First-principles data

GeLi₂ (Cmcm, no. 63) was studied in HSE06, where its Debye temperature (elastic) equals 361.9 K.
Cd₅In₂S₈ (I-4m2, no. 119) was studied in PET-OMAD-S (machine-learned potential), where its Voigt–Reuss–Hill shear modulus equals 16.66 GPa, its Hill Young's modulus EH equals 44.35 GPa, its c11 equals 68.20 GPa, its c12 equals 24.35 GPa, its c13 equals 38.39 GPa and its c33 equals 55.71 GPa.
GeN₈Si₅ (F-43m, no. 216) (under uniaxial strain of +1.6% in the [111] direction, other dimensions fixed) was studied in r2SCAN, where its average distance from each atom to its closest neighbor equals 1.840 Å, its shortest Ge–neighbor distance in the first coordination shell equals 1.851 Å and its longest Ge–neighbour distance in the first coordination sphere equals 1.870 Å.
GdSnN (P4/nmm) (at 2 GPa) was studied in mBEEF, where its theoretical E_gap equals 0.00 eV.